{"compound": "aluminum orthovanadate (AlVO4)", "space_group": "F-43m", "system": "under biaxial strain of -2% in the (001) plane", "method": "r2SCAN-L", "volume [Å³ per atom]": 20.8}
{"compound": "Ba1 F6 V1 Zn1", "space_group": "P312", "method": "LDA", "net magnetic moment [μB per atom]": 0.33}
{"compound": "ordered Na2Se0.25S0.75", "space_group": "Pm-3m", "method": "mBJ", "remark": "doubtful", "hole mass (harmonic mean over directions) [m_e]": 1.764}
{"compound": "manganese(II) metasilicate (MnSiO3)", "space_group": "R-3", "method": "PBEsol", "remark": "without LO-TO splitting", "highest zone-center phonon frequency [cm⁻¹]": 761}
{"compound": "Au1 Bi1 Ca2", "space_group": "Fm-3m", "system": "under biaxial strain of -0.75% in the (001) plane", "method": "HSE06", "lowest optical phonon at the zone centre (negative if imaginary) [cm⁻¹]": 37.89}
{"compound": "As1 Ga1 Te2", "space_group": "R-3m", "method": "MS0", "density of states within about 0.2 eV of the Fermi level [states/eV per atom]": 0.181, "mean Fermi velocity [10⁵ m/s]": 5.504}
{"compound": "MgY2GeN4", "space_group": "I-42m", "method": "vdW-DF-cx", "shear modulus (Hill average) [GPa]": 21.84, "Young's modulus (Hill average) [GPa]": 61.02, "elastic constant C11 [GPa]": 168.2, "elastic constant C12 [GPa]": 94.26, "elastic constant C13 [GPa]": 109.4}
{"compound": "Mo1 Se2 Ta1 Te2", "space_group": "P3m1", "method": "BEEF-vdW", "density of states within about 0.2 eV of the Fermi level [states/eV per atom]": 0.494}
{"compound": "zinc blende cadmium(II) telluride", "system": "+4.5% strain along the [110] axis, no transverse cell relaxation", "method": "RS-DDH", "calculated smallest direct gap [eV]": 1.231, "experiment": "unstrained CdTe (F-43m): band gap 1.44 eV (298 K)"}
{"compound": "Co1 Ni1 Zn2", "space_group": "P4/mmm", "method": "r2SCAN", "remark": "without LO-TO splitting", "highest zone-center phonon frequency [cm⁻¹]": 291}
{"compound": "TiW2C2", "space_group": "Immm", "method": "PBEsol", "lowest optical phonon at the zone centre (negative if imaginary) [cm⁻¹]": 158.4}
{"compound": "Ti4RuIrSi4", "space_group": "C2/m", "method": "r2SCAN", "formation energy [eV per atom]": -0.82}
{"compound": "Au2 Ca1 Te2", "space_group": "P-3m1", "method": "optB88-vdW", "remark": "doubtful: it includes the strain energy of another functional's geometry", "formation energy [eV per atom]": -0.51}
{"compound": "Hg3 Se4 Te2 Zn3", "space_group": "Cm", "system": "external pressure of 0.5 GPa", "method": "r2SCAN", "calculated band gap [eV]": 0.32}
{"compound": "full-Heusler HfNi2Sn", "method": "HSE06", "calculated band gap [eV]": 0.00, "experiment": "band gap 0 eV (Heusler, a metal, no gap)"}
{"compound": "Co1 Ge2 Ir1 Lu1", "space_group": "I-4m2", "system": "under biaxial strain of +1.5% in the (001) plane", "method": "r2SCAN+SOC", "density of states within about 0.2 eV of the Fermi level [states/eV per atom]": 0.416, "energy relative to the unstrained cell [meV/atom]": 6.041, "mean in-plane stress, positive in tension [GPa]": 3.796}
{"compound": "Al1 Co2 Si1", "space_group": "Fm-3m", "method": "r2SCAN", "formation energy [eV per atom]": -0.53}
{"compound": "O6 Se1 Sr3", "space_group": "R-3", "method": "TM", "formation energy [eV per atom]": -2.24}
{"compound": "SrPd2Au4", "space_group": "I4/mmm", "method": "r2SCAN", "calculated band gap [eV]": 0.00}
{"compound": "Cs1 Nd1 S2", "space_group": "P6_3/mmc", "system": "under biaxial strain of -3% in the (0001) plane", "method": "PBEsol", "volume [Å³ per atom]": 28.4}
{"compound": "Al7 Cu1", "space_group": "Cmmm", "method": "LDA", "density of states within about 0.2 eV of the Fermi level [states/eV per atom]": 0.343}
{"compound": "zirconium oxide (ZrO2)", "space_group": "C2/m", "system": "constrained to the TiO2 lattice", "method": "r2SCAN", "mean distance to the nearest neighbour [Å]": 1.904, "mean distance from the Zr site to its first shell of neighbours [Å]": 1.980}
{"compound": "barium aluminum tantalate (Ba2AlTaO6)", "space_group": "Fm-3m", "method": "r2SCAN+D3(BJ)-ATM", "formation energy [eV per atom]": -3.35}
{"compound": "Ag1 Cu2 Pd1", "space_group": "P4/mmm", "method": "PBEsol", "volume [Å³ per atom]": 13.5}